{"formula": "amorphous In-Ga-Zn oxide (In:Ga:Zn = 1:1:4)", "case": "In atom (with a share of the trapped electrons; neighbours O at 2.08 and 2.13 Å; nearest metal Zn at 2.86 Å; 3.28 Å from the defect) at interstitial H (charge -1; as a hydroxyl; nearest metals Ga at 2.5 Å, Zn at 2.6 Å, Zn at 2.6 Å, Zn at 2.9 Å and Ga at 2.9 Å)", "xc": "HSE06 ΔSCF on r2SCAN geometries", "remark": "not checked against measurements; a learned potential made the glass; it may ionize in a larger cell; metals trap two of the electrons, and in HSE06 such forms are almost never as stable as charge +1; without the cell's charged background, about 0.2 eV higher per unit of positive charge", "core-level In 3d binding-energy shift (relative to its element's mean in the defect-free film) [eV]": -0.74}
{"formula": "ordered In0.25Al0.75As", "sg": "P-43m", "case": "Zr(In), an ordered alloy", "xc": "DFT-r2SCAN", "Bader charge of the Zr atom (defect charge +1) [e]": 1.81}
{"formula": "cyclo[CH(CH3)CH2CH2CH2CH2] adsorbed on Al-terminated D023-ZrAl3(110)", "xc": "rev-vdW-DF2", "longest C-C bond length within the adsorbate [Å]": 1.55}
{"formula": "O vacancy in an m-HfO2(010) stack contacted on both sides by Mo(110) electrodes", "case": "6.6 Å from the electrode's outer plane at interface 2, in the monoclinic HfO2, at a site bonded to 4 Hf, 9.4×10¹³ per cm²", "xc": "DFT-r2SCAN", "remark": "one site in one model; only metastable here", "charge state at the electrode's Fermi level [e]": 0.00, "number of Bader electrons that the electrode gains from the defect": 0.02, "shortest distance across the vacancy, Hf-Hf [Å]": 3.35}
{"formula": "bare Ru(0001) surface", "case": "band of the C-H stretch of CH bonded to two C and two Ru (2 modes per cell) at the reacting site after the step RuCp2 → C10H9Ru* + H* (RuCp2 dissociates at a C-H bond of a ring), 1.0 nm² cell", "xc": "r2SCAN+rVV10", "remark": "not checked against measurements; the product may have lower forms", "infrared intensity (per cell, field normal to the surface) [km/mol]": 0.4}
{"formula": "Be-substituted InAlP2 (P-4m2, 6.25% of Al atoms replaced, dopant density 6.8×10²⁰ cm⁻³)", "case": "ordered alloy, periodic array of neutral dopants, at the undoped r2SCAN lattice, no spin-orbit coupling", "xc": "HSE06 on r2SCAN geometries", "remark": "not checked against measurements", "Fermi level below the valence band edge (undoped host with as many holes in rigid bands) [eV]": 0.219, "density of states at the Fermi level (undoped host with as many holes in rigid bands) [per eV per cm³]": 6.5e+21}
{"formula": "gas-phase dissociative ionization e⁻ + MoCl4(thf)2 → MoCl4(thf) + THF⁺ + 2 e⁻", "case": "thf: tetrahydrofuran", "xc": "PBE0-D3(BJ)//ωB97X-D3(BJ)", "remark": "not checked against measurements", "thermochemical threshold energy at 0 K [eV]": 9.77}
{"formula": "monoclinic HfO2", "case": "C(O)-Sn(Hf) pair, in its lowest form at each charge", "xc": "DFT-HSE06", "remark": "not checked against measurements", "relaxation volume (charge +4, Fermi level at the valence band top) [Å³]": 13.4, "relaxation volume (charge +4, Fermi level at the conduction band bottom) [Å³]": 13.7, "slope of the formation energy with tensile biaxial strain in the (001) plane (charge +4, Fermi level at the valence band top) [meV/%]": -87, "slope of the formation energy with tensile strain under uniaxial stress along [100] (charge +4, Fermi level at the valence band top) [meV/%]": 77}
{"formula": "amorphous InGaZnO4 with 6.9 OH per nm²", "case": "Si atom (bonded to 2 H and 2 N, and to O of the surface) of intact adsorbed SiH2(NEt2)2, coverage 0.43 per nm²", "xc": "r2SCAN ΔSCF on r2SCAN+rVV10 geometries", "remark": "its lab check passed, but had no case like this; one small patch, and a learned potential made the glass; the surface is metastable, as it has a lower form; at best metastable, as a reacted form is lower; a bond of the surface opens", "core-level Si 2p3/2 binding energy (from the vacuum level of the adsorbate-free surface, calibrated to one measured line) [eV]": 105.29}
{"formula": "isolated slab of 6 cation layers cleaved from bulk rutile GeO2 (P42/mnm) along the (110) plane", "case": "2×1 cell, bare, doped with 2 Al for Ge and 1 O vacancy per 36 Å² cell, dopants in the middle layers", "xc": "one-shot HSE06 on r2SCAN+rVV10 orbitals and geometries", "remark": "not checked against measurements; the k-mesh can miss a band edge", "ionisation energy (face with the higher vacuum level) [eV]": 9.07, "ionisation energy (face with the lower vacuum level) [eV]": 9.02, "electron affinity (face with the higher vacuum level) [eV]": 5.76, "electron affinity (face with the lower vacuum level) [eV]": 5.71, "calculated band gap (counting any surface states) [eV]": 3.31}
{"formula": "α-Al2O3(0001) (hydroxylated, bridging OH: 15.3 nm⁻²)", "case": "band of the scissor of CH2 bonded to C and Si (one mode per cell) at the reacting site after the step O-H* + Si(nPr)Cl3 → O-Si(nPr)Cl2* + HCl, 1.4 nm² cell", "xc": "DFT-PBEsol", "remark": "such values missed their lab check in r2SCAN+rVV10; the product may have lower forms", "harmonic wavenumber [cm-1]": 1369}
{"formula": "AlNi3", "sg": "Pm-3m", "case": "I(i), another low site, I takes a site of Al and pushes that atom out, I next to 12 Ni, one Al atom moved from its own site to a site of Ni, host Ni displaced off the lattice sites, 0.04 Å from the nearest ideal Al site", "xc": "DFT-r2SCAN", "remark": "run without spin, though r2SCAN would give the crystal moments; rough, from a coarse k-mesh", "relaxation volume [Å³]": 30.7}
{"formula": "interstitial H near the interface of Hf0.5Zr0.5O2/SiO2 on Si(001)", "case": "3.1 Å into the amorphous Hf0.5Zr0.5O2 from interface 2, the first interface of SiO2 with Hf0.5Zr0.5O2, bonded to 1 O at charge +1, bonded to 2 Hf + 1 Zr at charge -1", "xc": "DFT-HSE06", "remark": "one site in one model; the H stays a proton, with its electrons on the stack's own atoms; this method missed its lab check", "effective correlation energy U (charge 0) [eV]": -0.82}
{"formula": "hydroxylated β-Ga2O3(010), with 5.8 terminal OH and 5.8 bridging OH per nm²", "case": "surface O atom (bonded to Ga, and to Mo of the adsorbate; 1.7 Å below the adsorbate-free surface's top heavy atom) beside intact adsorbed MoF6, coverage 0.73 per nm²", "xc": "r2SCAN ΔSCF on r2SCAN+rVV10 geometries", "remark": "its lab check passed, but had no case like this; at best metastable, as a reacted form is lower; a bond of the surface opens; less sure, as electrons probably drifted into a level that the hole pulls down", "core-level O 1s binding energy (from the vacuum level of the adsorbate-free surface, calibrated to one measured line) [eV]": 537.09, "core-level O 1s binding-energy shift (relative to the substrate's own line) [eV]": 1.35, "final-state (screening) part of the O 1s shift (relative to the substrate's own line) [eV]": -0.58}
{"formula": "In0.5Ga0.5As(110) (clean surface)", "case": "N atom (in F2N; bonded to 2 F, and to As of the surface) of reacted NF3 (split into F2N (on As) and F (on Ga and In)), coverage 0.69 per nm²", "xc": "r2SCAN ΔSCF on r2SCAN+rVV10 geometries", "remark": "its lab check passed, but had no case like this; the alloy is an ordered stand-in; other products may be lower; less sure, as electrons probably drifted into a level that the hole pulls down", "core-level N 1s binding energy (from the vacuum level of the adsorbate-free surface, calibrated to one measured line) [eV]": 406.67}
{"formula": "In-Ga-Zn oxide (amorphous, 2:1:3 metal atomic ratio)", "case": "In atom (neighbours O at 2.10, 2.12, 2.19, 2.22, 2.22 and 2.29 Å; nearest metal Zn at 2.97 Å; 5.39 Å from the defect) at an O vacancy holding one H (charge 0; as H on metal; the missing O was bonded to 1 In and 2 Zn; nearest metals Zn at 1.9 Å, In at 2.2 Å, Zn at 2.2 Å, In at 2.8 Å and Zn at 3.1 Å)", "xc": "LAK on r2SCAN geometries", "remark": "a learned potential made the glass; it may ionize in a larger cell; this form is never the stable one in HSE06", "net s spin on the atom (in its PAW sphere) [electrons]": 0.003, "net p spin on the atom (in its PAW sphere) [electrons]": 0.002, "net d spin on the atom (in its PAW sphere) [electrons]": 0.001}